First-principles data

Crystal & Space group & Case & Functional & Result \\
\hline
intermetallic Pd$_{6}$Ag$_{5}$Zn & #71 & - & r²SCAN & theoretical density 10.89 g/cm3; formation energy with respect to competing phases 24 meV per atom; atomisation energy per atom 3.51 eV/atom; D(E$_{F}$) 0.21 per eV per atom \\
manganese iron titanium oxide MnFe$_{2}$TiO$_{6}$ & #148 & - & r²SCAN+U & net spin moment 0.0 μB per atom \\
half-Heusler ZrPtSn & - & - & GGA-PBEsol & net spin moment 0.0 μB per atom \\
lanthanum zinc oxide LaZnO & #166 & - & r²SCAN & hyperbolic bandwidth 0.30 eV; CIE 1976 a,b chroma 10; L* colour parameter 69; red–green coordinate a* 6; CIELAB b* 9; lowest principal plasma energy 0.80 eV \\
Ni2RhIr2 & Immm & (017) surface & r²SCAN & specific surface energy 2.4 J/m^2 \\
zinc indium tin phosphide ZnIn$_{3}$SnP$_{5}$ & #21 & temperature: 300 & Boltzmann equation in PET-MAD, on a structure that the potential relaxed and DFT didn't & MLIP-BTE ratio of four-phonon to total scattering for heat-conducting modes at T = 300 K 22.8 %; cutoff MFP giving half of the total lattice thermal conductivity at 300 K by the BTE with a machine-learned force field 365.3 nm; lattice thermal conductivity κ$_{a}$ at 300 K (Boltzmann transport, ML potential) 25.56 W m⁻¹ K⁻¹; lattice thermal conductivity κ$_{b}$ at 300 K from BTE calculations with an ML potential 29.14 W m⁻¹ K⁻¹; lattice thermal conductivity κ$_{L}$ in the c direction at 300 K from the phonon BTE with a machine learning interatomic potential 31.07 W m⁻¹ K⁻¹ \\
Ca2Bi2TiTa2O12 & Pc & - & r²SCAN & theoretical density 7.55 g/cm3; formation energy with respect to competing phases 0 meV per atom; atomisation energy per atom 6.17 eV/atom \\
lanthanum scandium chromium telluride LaSc$_{2}$CrTe$_{6}$ & #36 & - & HSE & formation enthalpy -1.3 eV/atom \\
titanium vanadium nitride Ti$_{4}$VN$_{3}$ & #12 & - & r²SCAN & atomic volume 11 A^3/atom \\
TlTe3 & Im-3m & - & r²SCAN+rVV10 & theoretical density 7.64 g/cm3; formation energy with respect to competing phases 60 meV per atom; atomisation energy per atom 2.55 eV/atom; D(E$_{F}$) 0.61 per eV per atom \\
Te3Se4 & C2/c & - & r²SCAN+rVV10 & theoretical density 5.73 g/cm3; formation energy with respect to competing phases 79 meV per atom; atomisation energy per atom 2.55 eV/atom; D(E$_{F}$) 0.33 per eV per atom \\
SrHgB$_{2}$O$_{5}$ & #2 & - & r²SCAN & formation enthalpy -2.3 eV/atom \\
SiAsS & #62 & - & HSE & theoretical minimum direct band gap 1.68 eV \\
RhSbSe & Pbca & wavelength: 980, thickness: 1000, diameter: 20, bias: 1, gap: HSE06, bands: hse06 & AMSET (on HSE06's bands) & μ$_{e}$ in the photodiode 331.2 cm²/(V s); μ$_{p}$ in the photodiode 199.1 cm²/(V s) \\
copper zinc germanide Cu$_{6}$Zn$_{6}$Ge & #139 & (1 1 0) slab & r²SCAN & specific surface energy 1.1 J/m^2 \\
Be$_{3}$PoTe$_{2}$ & #156 & temperature: 300 & r²SCAN+rVV10 & κ$_{L}$,c(300 K) from DFT (r2SCAN) + phonon BTE 26.96 W m⁻¹ K⁻¹ \\
LaSc2Te4 & Cmcm & (130) surface & r²SCAN+rVV10 & electron work function 3.4 eV \\
cadmium zinc iodide Cd$_{2}$ZnI$_{6}$ & #162 & - & r²SCAN & theoretical energy gap 2.7 eV \\
barium platinum oxide Ba$_{2}$Pt$_{3}$O$_{8}$ & #166 & - & HSE & atomic volume 15 A^3/atom \\
CuSi2P3 & Cmc21 & (100) surface & r²SCAN & specific surface energy 0.9 J/m^2 \\
thallium molybdenum fluoride Tl$_{3}$MoF$_{6}$ & #148 & - & r²SCAN+U & atomic volume 19 A^3/atom \\
Sc$_{3}$TaC$_{3}$O & #160 & - & r²SCAN, with independent particles & extinction coefficient k of the film at 248 nm 1.61; n$_{film}$(248 nm) 2.54 \\
intermetallic Ta$_{3}$Re$_{2}$Au$_{5}$ & #123 & - & r²SCAN & formation enthalpy -0.2 eV/atom \\
Sr$_{2}$MgCdSn$_{4}$O$_{12}$(0001) surface & #146 & - & r²SCAN & specific surface energy 0.8 J/m^2 \\